Calculated properties

r2SCAN meta-GGA predicts that Pt4Cu3 (R3) (remark: metallic, and in good metals electrons carry most of the heat) has a bulk over shear modulus of 3.51, a longitudinal sound speed of 4.29 km/s, a transverse sound speed of 1.95 km/s, a mean sound speed of 2.20 km/s, a Debye temperature of 272 K and a minimum lattice thermal conductivity of 0.79 W/(m K).